When a free-standing (0001) film of 6 cation layers cut from wurtzite (P63mc) ZnO (2×2 cell, with 2 × (Cl⁻ added on the positive face and H⁺ added on the negative face) per 36 Å² cell) is calculated with r²SCAN on r²SCAN+rVV10 geometries (remark: not checked against measurements; rough, as the bare film leaves this phase), the adsorption energy ΔE$_{ads}$ of HCl on the bare slab, normalized per pair of surface charges added (negative if stabilizing) is -3.576 eV.